{"compound": "YZnSbO(100) surface", "space_group": "P4/nmm, No. 129", "system": "4.0 Å film", "method": "r²SCAN", "mean distance to the nearest neighbour [Å]": 2.323, "distance between the film's outermost nuclei [Å]": 3.167, "shortest distance between two atoms [Å]": 2.108}
{"compound": "MgPt2Si2", "space_group": "C2/m", "system": "(010) surface, 3.4 Å film", "method": "r²SCAN", "mean distance to the nearest neighbour [Å]": 2.427, "distance between the film's outermost nuclei [Å]": 3.003, "shortest distance between two atoms [Å]": 2.325}
{"compound": "Ba₂Sr₇(101̄1) surface", "space_group": "P3̄m1, No. 164", "system": "10.5 Å film", "method": "r²SCAN", "mean distance to the nearest neighbour [Å]": 4.105, "distance between the film's outermost nuclei [Å]": 10.07, "shortest distance between two atoms [Å]": 3.985}
{"compound": "CuS₂C₂O₆F₆", "space_group": "P1̄, No. 2", "system": "sheet, 2 layers", "method": "r²SCAN+D3(BJ)", "mean distance to the nearest neighbour [Å]": 1.424, "height between the outermost atoms [Å]": 18.30, "mean spacing of the layers [Å]": 10.38}